First-principles data

Crystal & Case & Functional & Remark & Result \\
\hline
α-cristobalite SiO$_{2}$(101) with a single-silanol density of 4.9 nm⁻² & band of the Si-O stretch of OH bonded to Si (mixed with the bend of OH bonded to Si; motion of the slab's own bonds; the lower in wavenumber of 2 such; 7 modes per cell), 1.6 nm² supercell & DFT (PBEsol) & not checked against measurements; rough, from few k-points & infrared intensity (per cell, summed over both in-plane directions) 1100 km/mol \\
(0001)-oriented α-Al$_{2}$O$_{3}$ with a hydroxylated surface (15.3 bridging OH sites/nm²) & band of the bend of OH bonded to two Al (the highest in wavenumber of 4 such; 6 modes per cell) at the reacting site before the step O-H* + O-MoF5* → (O)2MoF4* + HF (earlier: MoF6 binds at O-H and loses F as HF), 1.4 nm² supercell & rev-vdW-DF2 & not checked against measurements & infrared intensity (per cell, field normal to the surface) 58 km/mol \\
Si(100)-(2×1), with one H on each dimer atom & band of the rock of CH3 bonded to Al (the 3rd highest in wavenumber of 3 such; one mode per cell) at the reacting site after the step Si-H* + AlMe3 → Si-AlMe2* + CH4, 1.2 nm² cell & DFT (PBEsol) & not checked against measurements; the product may have lower forms & infrared intensity (per cell, field normal to the surface) 0.0 km/mol \\
hydroxylated monoclinic HfO2(-111), with 2.3 terminal OH and 2.3 bridging OH per nm² & band of the bend of OH bonded to two Hf (the lower in wavenumber of 2 such; 2 modes per cell) at the reacting site before the step O-H* + SiMe3(NMe2) → O-SiMe3* + HNMe2, 1.3 nm² cell & DFT (PBEsol) & not checked against measurements; rough, from few k-points & infrared intensity (per cell, summed over both in-plane directions) 270 km/mol \\